DFT results

crystal, symmetry, case, theory, result
(11-20)-oriented Ag3Al surface, P-6m2, slab thickness = 8.7 Å, r2SCAN meta-GGA, density of states within about 0.2 eV of the Fermi energy 0.302 states/eV per atom
MgLa2GeO6, R-3, "substitutional Hf impurity at the La site, sublattice concentration 1/8", DFT (PBEsol), calculated widest gap in the density of states around E_F 4.084 eV; calculated highest occupied to lowest unoccupied eigenvalue gap 0.000 eV
(10-10)-oriented Hf2V3Fe surface, P63/mmc, slab thickness = 8.9 Å, HSEsol, density of states within about 0.2 eV of the Fermi energy 0.698 states/eV per atom
Y4RuCu3, P4/mmm, "(110) surface, 9.6 Å film", HSE06 hybrid DFT, calculated band gap 0.00 eV
(001)-oriented V2Al3 surface, P4132, slab thickness = 11.6 Å, DFT (PBEsol), surface energy 1.83 J/m2
ordered InTe0.5Se0.5, P-3m1, "2D sheet, 1 layer thick", rev-vdW-DF2, ΔE_f -0.31 eV per atom
(10-10)-oriented MnIr3Al2 surface, P-3m1, slab thickness = 11.0 Å, DFT (PBEsol), vacuum work function 4.81 eV
α-FeMoO4, C2/m, "Bi substituting for Fe (site 1 of 2), 1 in 4", DFT-LDA, density of states within about 0.4 eV of the Fermi energy 0.413 states/eV per atom; spin polarization ratio near the Fermi energy -91.36 %; net magnetic moment of the simulation cell (spin only) 11 μ_B; largest on-site spin moment 3.537 μ_B